{"formula": "free-standing Hf0.5Zr0.5O2 slab (parent phase: monoclinic P21/c, orientation: (001), cation layers: 6)", "case": "interleaved Hf and Zr planes, both faces modified with 1 NH-for-O replacement(s) each per 27 Å² cell", "xc": "r2SCAN+rVV10", "remark": "not checked against measurements; sensitive to the arrangement of H", "ECN of cation layer 1 from the higher-vacuum-level face": 4.9, "ECN of cation layer 2 from the higher-vacuum-level face": 6.4, "ECN of cation layer 3 from the higher-vacuum-level face": 6.6, "ECN of cation layer 4 from the higher-vacuum-level face": 6.6, "ECN of cation layer 5 from the higher-vacuum-level face": 6.4, "ECN of cation layer 6 from the higher-vacuum-level face": 4.9}
{"formula": "isolated slab with 2 metal-atom layers built from bulk ferroelectric Pca21 HfO2 in the (010) orientation", "case": "polar direction c, at the film's own equilibrium in-plane lattice, areas of the bulk-truncated cell, no surface passivation", "xc": "r2SCAN+rVV10", "remark": "not checked against measurements; the film left that phase as it relaxed, and what it became depends on the search", "eff. coordination no., cation layer 1 from the surface, avg. of both faces": 5.2}